First-principles data

- V_Si near the fully strained Si₀.₅Ge₀.₅/Si(001) heterointerface, d_int = 2.1 Å in Si₀.₅Ge₀.₅ (interface #1), 1NN shell: 2 Ge, 2 Si: hybrid DFT (HSE06) (remark: one site in one model; a nearby site is lower; a lower state of another sort isn't counted; this method missed its lab check) vertical transition level relative to the valence band maximum of Si₀.₅Ge₀.₅, q = 0 → -1 0.48 eV, reorganisation energy released in charge state -1 after vertical charge transition from 0 0.16 eV, vertical transition level relative to the valence band maximum of Si₀.₅Ge₀.₅, q = -1 → 0 0.17 eV, reorganisation energy released in charge state 0 after vertical charge transition from -1 0.15 eV, mass-weighted displacement ΔQ between charge states 0 and -1 2.9 amu^½ Å
- Si dangling bond with mixed Ge/O/Si backbonding near the interface of a HfO₂/SiO₂ stack on Si₀.₅Ge₀.₅(001) pseudomorphic to Si, Si₀.₅Ge₀.₅ side, 0.6 Å from interface 1, i.e. the upper (001) face of Si₀.₅Ge₀.₅ meeting SiO₂: hybrid DFT (HSE06) (remark: one site in one model; one charge is only metastable; this method failed its lab check on Si and SiC) vertical transition level relative to the valence band maximum of Si₀.₅Ge₀.₅, q = +1 → 0 0.45 eV, reorganisation energy released in charge state 0 after vertical charge transition from +1 0.46 eV, mass-weighted displacement ΔQ between charge states +1 and 0 3.1 amu^½ Å